Q: What does PBEsol give for an I substitutional on S (next to 3 Hf) in HfSnS₂Se₂ in P3m1 (sublattice concentration 1/8) (remark: doubtful: it includes the strain energy of another functional's geometry)?
A: The substitutional energy is 0.65 eV.

Q: What does PW91 give for a Br substitutional on S in Sb₂SSeTe in P-1 (sublattice concentration 1/6) (remark: doubtful: it includes the strain energy of another functional's geometry)?
A: The substitutional energy is -0.07 eV.

Q: What does TPSS give for Br substituting for S in BiSbSTe2 in R3m (1 in 7) (remark: doubtful: it includes the strain energy of another functional's geometry)?
A: The substitutional energy is 0.36 eV.

Q: What does PET-OMat-S (machine-learned potential) give for a Cd substitutional on Al in MgCu2-type CaAl₂ (sublattice concentration 1/32)?
A: The substitutional energy is 0.24 eV.

Q: What does r2SCAN give for N substituting for S (next to 2 Nb and 1 Ti) in TiNbS4 in Cmmm (1 in 16)?
A: The substitutional energy is 0.76 eV.

Task: estimate the rVV10 result for a Ta substitutional on W (site 2 of 4) in ordered WSe₁.₂₅Te₀.₇₅ in Pm (sublattice concentration 1/8).
Answer: substitutional energy -0.78 eV

Q: What does PBE give for S substituting for N (site 1 of 3) in TaNb4N5 in P-6m2 (1 in 20) (remark: doubtful: it includes the strain energy of another functional's geometry)?
A: The substitutional energy is 2.17 eV.

Task: estimate the PBE+D3(BJ) result for a Bi substitutional on Ti in 1T-titanium disulfide (sublattice concentration 1/9).
Answer: substitutional energy 4.45 eV

Task: estimate the SevenNet-l3i5 (machine-learned potential) result for a P substitutional on Se (site 1 of 2) in ordered MgS₀.₅Se₀.₅ in P3m1 (sublattice concentration 1/8).
Answer: substitutional energy 2.09 eV

Task: estimate the MACE-MPA-0 (machine-learned potential) result for a Bi substitutional on Se in K₂Se (potassium selenide) in I4/mmm ((001)-oriented, in-plane biaxial strain of +1.5%, 1 of 8 sites doped) (remark: doubtful).
Answer: substitutional energy 2.86 eV

Task: estimate the PBEsol result for a Ga substitutional on Sn (site 2 of 2) in HfSn₃O₈ in P2/m (sublattice concentration 1/6).
Answer: substitutional energy 1.75 eV

Task: estimate the r²SCAN+SOC result for a Hf substitutional on Sc in YScIn₂N₄ in R-3m (sublattice concentration 1/4) (remark: doubtful: it includes the strain energy of another functional's geometry).
Answer: substitutional energy 1.33 eV

Task: estimate the rVV10 result for a Br substitutional on Se in PtSeTe in P3m1 (sublattice concentration 1/9) (remark: doubtful: it includes the strain energy of another functional's geometry).
Answer: substitutional energy -0.10 eV

Task: estimate the SevenNet-0+D3(BJ) (machine-learned potential) result for a Cd substitutional on Ga (next to 1 Ga and 3 Se) in ordered GaTe₀.₅Se₀.₅ in R3m (sublattice concentration 1/14).
Answer: substitutional energy 0.32 eV

Task: estimate the PBEsol result for a Sn substitutional on Cr in Ti₂CrN₃ in P-3m1 (sublattice concentration 1/4).
Answer: substitutional energy 3.71 eV

Q: What does SevenNet-0 (machine-learned potential) give for a F substitutional on O (site 1 of 3) in ordered Ba₀.₅Sr₀.₅TaO₃ in P4/mmm (sublattice concentration 1/24)?
A: The substitutional energy is 1.56 eV.

Task: estimate the PBE result for a Sn substitutional on Pb in ScPb₂TaO₆ in Pmm2 (sublattice concentration 1/8) (remark: doubtful: it includes the strain energy of another functional's geometry).
Answer: substitutional energy 0.35 eV

Q: What does MACE-MPA-0 (machine-learned potential) give for Pt on a lattice site in Rh (rhodium metal) in Fm-3m (sublattice concentration 1/27)?
A: The substitutional energy is -0.08 eV.

Task: estimate the LDA result for an As substitutional on Si (site 5 of 6) in ordered Hf₀.₂₅Zr₀.₂₅Ti₀.₅Si₂ in Cm (sublattice concentration 1/16) (remark: doubtful: it includes the strain energy of another functional's geometry).
Answer: substitutional energy 0.71 eV

Task: estimate the TPSS result for As substituting for C in Si7C in R3 (1 in 4) (remark: doubtful: it includes the strain energy of another functional's geometry).
Answer: substitutional energy -0.66 eV

Task: estimate the MACE-MPA-0 (machine-learned potential) result for a Tl substitutional on Sn in Pb₃SnS₄ in P4/mmm (sublattice concentration 1/4).
Answer: substitutional energy 0.07 eV

Task: estimate the PET-OMat-S (machine-learned potential) result for C on a lattice site in germanium-IV (sublattice concentration 1/32).
Answer: substitutional energy 2.27 eV

Q: What does LDA give for a Sb substitutional on Zr in ordered Hf₀.₅Zr₀.₅S₂ in P-3m1 (sublattice concentration 1/4)?
A: The substitutional energy is 4.72 eV.

Task: estimate the PET-OMAD-S (machine-learned potential) result for P substituting for As in Pt5CdAs in P4/mmm (1 in 4).
Answer: substitutional energy -0.86 eV

Q: What does LDA give for an Al substitutional on Cd in ordered Cd₀.₅Hg₀.₅S in R3m (sublattice concentration 1/7)?
A: The substitutional energy is -0.72 eV.

Q: What does PET-OMat-S (machine-learned potential) give for an In substitutional on Ta (site 1 of 2) in TaN (tantalum nitride) in P6₃/mmc (sublattice concentration 1/16)?
A: The substitutional energy is 5.07 eV.

Task: estimate the PBEsol result for Ga substituting for Ge in zinc-blende GeC in F-43m (1 in 16).
Answer: substitutional energy 0.99 eV

Task: estimate the LDA result for a Sb substitutional on S (next to 3 W) in NbWS₄ in P-6m2 (sublattice concentration 1/16) (remark: doubtful: it includes the strain energy of another functional's geometry).
Answer: substitutional energy 2.54 eV

Task: estimate the r2SCAN result for Ba substituting for Sr in SrAg2Ge2 in I4/mmm (1 in 5).
Answer: substitutional energy 0.07 eV

Task: estimate the PBEsol result for a Pb substitutional on Sn (next to 6 Au) in AuCuSn₂ in P-6m2 (sublattice concentration 1/16).
Answer: substitutional energy 0.37 eV

Q: What does MACE-MPA-0+D3(BJ) (machine-learned potential) give for an In substitutional on Al (next to 3 As and 1 Sb) in ordered Ga₀.₂Al₀.₈As₀.₆Sb₀.₄ in Cm (sublattice concentration 1/12)?
A: The substitutional energy is 0.41 eV.

Task: estimate the PBE+D3 result for As substituting for Se in CdHgSeTe in R3m (1 in 7) (remark: doubtful: it includes the strain energy of another functional's geometry).
Answer: substitutional energy 1.38 eV